1. Sr2Ca4Sb3F2 [I4/mmm]: r2SCAN+rVV10 states at the Fermi level 0.45 per eV per atom
2. Sc6Ir5Ge [Immm]: r²SCAN states at the Fermi level 0.27 per eV per atom
3. HfPdAg [Cmcm]: r²SCAN states at the Fermi level 0.31 per eV per atom
4. Y2Ir2Zn [C2/c]: r²SCAN states at the Fermi level 0.38 per eV per atom
5. Mg2Rh3O8 [C2/m]: r²SCAN states at the Fermi level 0.36 per eV per atom
6. Hf3Zr2 [Cmcm]: r²SCAN states at the Fermi level 0.68 per eV per atom
7. Sc5Ge2Bi [I4/mcm]: r²SCAN states at the Fermi level 0.69 per eV per atom
8. YHg2 [P6/mmm]: r²SCAN states at the Fermi level 0.52 per eV per atom
9. MgPd9Cu2 [P4/mmm]: r²SCAN states at the Fermi level 1.00 per eV per atom
10. Ni2Zn3 [R-3m]: r²SCAN states at the Fermi level 0.30 per eV per atom
11. Mg5Cu4 [C2/m]: r²SCAN states at the Fermi level 0.24 per eV per atom
12. RhIrSe6 [P-1]: r²SCAN states at the Fermi level 0.015 per eV per atom
13. Pd5PtSn4 [Immm]: r²SCAN states at the Fermi level 0.27 per eV per atom
14. Y12Cu6In [Im-3]: r²SCAN states at the Fermi level 0.43 per eV per atom
15. Pd9PtGa2 [P4/mmm]: r²SCAN states at the Fermi level 0.90 per eV per atom
16. tungsten monohydride (WH) [P63/mmc]: r²SCAN states at the Fermi level 0.29 per eV per atom
17. BaCrCoP2 [I-4m2]: r²SCAN states at the Fermi level 0.40 per eV per atom
18. Ba2MgPt2Sn3 [Cm]: r²SCAN states at the Fermi level 0.39 per eV per atom
19. Pt2Te3 [R-3c]: r2SCAN+rVV10 states at the Fermi level 0.45 per eV per atom
20. La3CoGa3Sn2 [P-62m]: r²SCAN states at the Fermi level 0.40 per eV per atom
21. TbPdAl [Pnma]: r²SCAN states at the Fermi level 0.43 per eV per atom
22. Sn4SbSe7 [Cm]: r2SCAN+rVV10 states at the Fermi level 0.29 per eV per atom
23. La2CSe [R-3m]: r²SCAN states at the Fermi level 0.039 per eV per atom
24. BiCoFeO5 [Pbam]: r2SCAN+U states at the Fermi level 0.17 per eV per atom